Simulation summary

amorphous InGaZnO₄ with a low mass density of 4.75 g cm⁻³, Ga atom (bonded to 4 O; 3.83 Å from the defect) at an O vacancy holding one H (charge -1; as H on metal; the missing O was bonded to 2 In and 1 Ga; nearest metals Ga at 1.8 Å, In at 2.2 Å, Zn at 2.7 Å, Ga at 3.0 Å and In at 3.2 Å); r²SCAN (remark: such values missed their lab check; a learned potential made the glass; it may ionize in a larger cell; metals trap two of the electrons, and in HSE06 such forms are almost never as stable as charge +1); ⁷¹Ga C_Q: -10.3 MHz; EFG tensor asymmetry: 0.14